First-principles data

Formula & Symmetry & System & Theory & Result \\
\hline
Ca$_{2}$Mg$_{3}$Pd$_{2}$ & C2/m & -1% biaxial strain in the (001) plane & r²SCAN & density of states N(E) averaged over approximately E$_{F}$ ± 0.2 eV 0.472 states/eV per atom; strain energy E$_{s}$ 1.051 meV per atom; average of the two in-plane principal stresses (tension taken as positive) -0.737 GPa \\
ordered Sn$_{0.5}$Ge$_{0.25}$Si$_{0.25}$ & P3m1 & - & HSE06 & elastic modulus C$_{33}$ 133.9 GPa; elastic modulus C$_{44}$ 31.41 GPa; ν (Hill average) 0.243; estimated Vickers hardness (empirical correlation) 5.394 GPa; polycrystalline P-wave velocity 4.576 km s⁻¹; transverse sound velocity v$_{t}$ of the polycrystalline aggregate 2.666 km s⁻¹ \\